Computed values

Formula & System & Functional & Remark & Result \\
\hline
monoclinic HfO₂(001)/amorphous SiO₂ stack & O vacancy with added 2 H (charge -2; 1.2 Å into the monoclinic HfO2 from the interface; nearest its centre are H at 0.9 Å, H at 1.2 Å and Hf at 1.7 Å) in a stack & PBEsol on HSE06 geometries & atoms' shifts narrowly missed their lab check; one small model of the interface & initial-state contribution to the defect-induced Hf 4f binding-energy shift ΔE_B of an individual atom 1.7 Å from the defect center (algebraically lower of 2 distinct shifts at that distance) -1.38 eV; defect-induced chemical shift of the hafnium 4f binding energy (initial state, one atom, higher-valued of 2 environments at 1.7 Å from the defect centre) -0.81 eV; initial-state shift in the 1s binding energy of one oxygen atom caused by the defect centered 2.6 Å away -0.67 eV; initial-state shift in the 4f binding energy of one hafnium atom caused by the defect centered 2.7 Å away -0.90 eV; initial-state shift in the 1s binding energy of one oxygen atom caused by the defect centered 2.9 Å away -0.40 eV; initial-state contribution to the defect-induced O 1s binding-energy shift ΔE_B of an individual atom 3.0 Å from the defect center (algebraically lower of 2 distinct shifts at that distance) -0.62 eV \\
all-amorphous HfO₂-on-Al₂O₃ stack & interstitial H (charge -1; 0.1 Å into the amorphous HfO2 from the interface; nearest its centre are H at 0.0 Å, Hf at 1.9 Å and Hf at 1.9 Å) in a stack & PBEsol on HSE06 geometries & atoms' shifts narrowly missed their lab check; one small model of the interface; includes a wider rearrangement of the stack & initial-state contribution to the defect-induced Hf 4f binding-energy shift ΔE_B of an individual atom 1.9 Å from the defect center (algebraically lower of 2 distinct shifts at that distance) -0.53 eV; defect-induced chemical shift of the hafnium 4f binding energy (initial state, one atom, higher-valued of 2 environments at 1.9 Å from the defect centre) -0.21 eV; initial-state shift in the 1s binding energy of one oxygen atom caused by the defect centered 2.3 Å away -0.13 eV; initial-state O 1s binding-energy shift caused by the defect (one atom 2.4 Å from the defect's centre, the 4th highest in value of 4 sorts there) -0.50 eV; defect-induced initial-state O 1s binding-energy shift for one atom 2.4 Å from the defect center (3rd highest value among 4 site types at that distance) -0.42 eV; defect-induced initial-state O 1s binding-energy shift for one atom 2.4 Å from the defect center (2nd highest value among 4 site types at that distance) -0.16 eV \\